r2SCAN with HSE06 band edges predicts that Ge replacing Ba (Ge$_\text{Ba}$) in rhombohedral BTO (remark: the host's gap is unsure) has a (0/2+) charge transition level above the VBM of 1.72 eV and a (0/2+) charge transition level below the CBM of 2.24 eV. HISS gives a vacancy of In in InGaZnO4 in P2/m (with its cations ordered, on the In site with 6 O neighbours at a mean 2.19 Å, net spin 1 μB at charge 0 and 2 μB at charge -1, in a metastable form at charge 0) (remark: may be a broken-symmetry spin state; one charge is never the lowest (negative U); this method missed its lab check) a (-/0) charge transition level above the VBM of 1.19 eV and a (-/0) charge transition level below the CBM of 2.85 eV. DFT-HSE06 gives an Ir interstitial (Ir$_\text{i}$) in beta-silicon nitride in P6$_3$/m (total magnetization (μB): 0 for q = +3, 1 for q = +2) a (2+/3+) charge transition level above the VBM of 0.56 eV and a (2+/3+) charge transition level below the CBM of 5.20 eV. rev-vdW-DF2 gives O2 on S's site in free-standing monolayer 1T-HfS2 (remark: such values missed their lab check) a (2-/0) charge transition level above the VBM of 0.90 eV, a (2-/0) charge transition level below the CBM of 0.33 eV and a (0/-2) transition level referenced to vacuum of -5.62 eV.